Calculated properties

Within GGA-PBEsol, rhombohedral Ta₂Ca₃O₈ (space group R3̄m) is found to have a CBM effective mass of 0.45 m0.
ZrZnIn (space group P63/mmc) was studied in PET-OMAD-S (machine-learned potential), where its average volume per atom equals 18.9 Å^3/atom.